Calculated properties

α-cristobalite SiO2(101) with 4.9 single silanols per nm², reaction O-H* + BEt3 → O-BEt2* + C2H6 (first ligand exchange), 1.63 nm² cell / transition-state theory on HSE06-D3(BJ)//r²SCAN+rVV10 with a CCSD(T) cluster correction (remark: r2SCAN+rVV10 missed its lab check on barriers) / log10(kf/s⁻¹) at 100 °C starting from the adsorbed pre-reaction complex -1.9 / log10(kf/s⁻¹) at 200 °C starting from the adsorbed pre-reaction complex 1.1 / log10(kf/s⁻¹) at 300 °C starting from the adsorbed pre-reaction complex 3.0 / log10(kf/s⁻¹) at 400 °C starting from the adsorbed pre-reaction complex 4.3
β-Si3N4(0001) slab with 6.0 NH2 and 6.0 NH surface sites per nm², reaction N-SiH(NMe2)2* + NH3 + NH3 → N-SiH(NH2)(NMe2)* + HNMe2 + NH3 (co-reactant's ligand exchange; following N-H* + SiH(NMe2)3 → N-SiH(NMe2)2* + HNMe2; the grafted Si is bonded to one NH of the surface), in-plane supercell area of 1.50 nm² / transition-state theory on HSE06-D3(BJ)//r²SCAN+rVV10 (remark: r2SCAN+rVV10 missed its lab check on barriers) / log10(kf/s⁻¹) at 100 °C starting from the adsorbed pre-reaction complex -11.8 / log10(kf/s⁻¹) at 200 °C starting from the adsorbed pre-reaction complex -7.4 / log10(kf/s⁻¹) at 300 °C starting from the adsorbed pre-reaction complex -4.6 / log10(kf/s⁻¹) at 400 °C starting from the adsorbed pre-reaction complex -2.6
H-saturated Ge(100)-(2×1) dimer surface, one H per dimer atom, reaction Ge-H* + BCl3 → Ge-Cl* + BHCl2 (ligand's swap with surface hydrogen), A = 1.28 nm² per surface cell / transition-state theory on HSE06-D3(BJ)//r²SCAN+rVV10 (remark: not checked against measurements) / lg(k/s⁻¹), adsorbed state → TS, at 300 °C 8.6 / lg(k/s⁻¹), adsorbed state → TS, at 400 °C 9.2